First-principles data

| formula | symmetry | theory | real part of the dielectric function at 633 nm | imaginary part of the dielectric function at 633 nm |
|---|---|---|---|---|
| Li2Ni12P7 | P-6, hexagonal | r2SCAN | -2.3 | 18 |